First-principles data

Cu2 Rh1(0001) surface (P-3m1) / r²SCAN / work function φ: 5.01 eV
Gd1 In2 Rh1 (Cmcm) / r²SCAN / ΔHf: -0.71 eV atom⁻¹
monoclinic K2SnCl6 / r²SCAN / net magnetization: 0.00 Bohr magnetons per atom
TiNb5C5 (Cm) / r²SCAN / cell volume per atom: 12.0 Å^3/atom